First-principles data

- CoIr4Ta3 in P4/mmm: PBEsol+DMFT largest lasting moment of a d shell in the paramagnet 1.255 μB, largest instantaneous moment of a d shell 1.813 μB, mass enhancement of the quasiparticles 1.753